{"compound": "4H-SiC", "space_group": "P63mc", "system": "Mn on C's site, 4H polytype, quasi-cubic (k) C site, charge +2, 3 unpaired electrons, Mn relaxed off the site, like an interstitial beside a vacancy, no free-carrier scattering, averaged over directions", "method": "HSE06 (partly with r2SCAN force constants) + T-matrix and Boltzmann transport", "remark": "the same calculation in r2SCAN missed its lab check on dopants that give free carriers; the defect's scattering is probably a little low; leaves out scattering by the defect's spin or reorientation; from a small supercell, whose images affect the defect strongly", "κL at 300 K with 1 × 10¹⁷ defects/cm³ [W/m-K]": 468, "lattice thermal conductivity (LTC) with 1 × 10^18 defects/cm^3 at T = 300 K [W/m-K]": 438, "κph (T = 300 K, n_def = 1 × 10¹⁹ cm⁻³) [W/m-K]": 314, "lattice thermal conductivity at 300 K for a defect concentration of 1 × 10²⁰ cm⁻³ [W/m-K]": 151}